DFT results

* freestanding Hf₀.₅Zr₀.₅O₂ membrane with (100) faces and 8 cation layers, derived from the polar oIII polymorph (Pca2_1), polar axis c, Hf and Zr in alternate planes, with 2 H2O taken up on each face per 26 Å² cell: r2SCAN+rVV10 (remark: not checked against measurements) change from the bulk in the spacing between cation layers 7 and 8 (counted from the polarization's positive face) 0.9 %
* freestanding ZrO₂ membrane with (100) faces and 8 cation layers, derived from the tetragonal P42/nmc polymorph, indexed on a 3.6 × 3.6 × 5.2 Å cell, with 3 × (O replaced by NH) on each face per 37 Å² cell: r2SCAN+rVV10 (remark: not checked against measurements; it may have no barrier to the lower form; sensitive to the arrangement of H; only metastable) change from the bulk in the spacing between cation layers 7 and 8 (counted from the face with the higher vacuum level) -15.0 %
* freestanding HfO₂ membrane with (011) faces and 12 cation layers, derived from the polar oIII polymorph (Pca2_1), polar axis c, with 1 × (OH⁻ added on the positive face and H⁺ added on the negative face) per 37 Å² cell: r2SCAN+rVV10 (remark: not checked against measurements) change from the bulk in the spacing between cation layers 7 and 8 (counted from the polarization's positive face) -0.4 %, change from the bulk in the spacing between cation layers 8 and 9 (counted from the polarization's positive face) 0.8 %, change from the bulk in the spacing between cation layers 9 and 10 (counted from the polarization's positive face) -1.4 %, change from the bulk in the spacing between cation layers 10 and 11 (counted from the polarization's positive face) 4.4 %, change from the bulk in the spacing between cation layers 11 and 12 (counted from the polarization's positive face) -9.6 %